tetragonal LiSbTe2 [P4mm]; PBEsol; lowest optical phonon at the zone centre (negative if imaginary): 18.68 cm⁻¹
trigonal Ca2Au2AsSb [P3m1]; r2SCAN; lowest optical phonon at the zone centre (negative if imaginary): 47.57 cm⁻¹